DFT results

compound & symmetry & method & E_f [eV atom⁻¹] \\
\hline
Rb3SeS4 & C2/m & r²SCAN+rVV10 & -0.82 \\
monoclinic Tl2PbGeCl6 & C2/m & r²SCAN+rVV10 & -1.17 \\
tetragonal Fr2PdF5 & P4/mmm & r2SCAN & -2.33 \\
rhombohedral LiCeTe2 & R-3m & r²SCAN+rVV10 & -1.51 \\
tetragonal URh5Zn2 & I4/mmm & r2SCAN & -0.59 \\
cubic Ti2Co & Fd-3m & r2SCAN & -0.21 \\
rhombohedral Cs4PbF6 & R-3c & r2SCAN & -2.78 \\
Rb2Ni2PtSe4 & Fmmm & r²SCAN+rVV10 & -0.75 \\
V2O3F3 & P1 & r²SCAN+U & -2.66 \\
tetragonal K2TaNbO6 & P4mm & r2SCAN & -2.85 \\
cubic TaNbCrFe & F-43m & r2SCAN & 0.06 \\
orthorhombic MnFe3P2 & Pmc2_1 & r2SCAN & -0.40 \\
monoclinic BaZnAs2O7 & P2_1/c & r2SCAN & -1.90 \\
monoclinic FePtCu & P2_1/m & r2SCAN & -0.17 \\
monoclinic Na2Rh2GeSe6 & C2/m & r2SCAN & -0.74 \\
triclinic Pd4Cu5Ge & P-1 & r2SCAN & -0.21 \\